DFT results

| compound | symmetry | case | functional | theoretical bandgap energy [eV] |
|---|---|---|---|---|
| Ra₂LuMoO₆ | Fm3̄m | (110) surface plane, 8.9 Å thin film | HSE06 | 0.00 |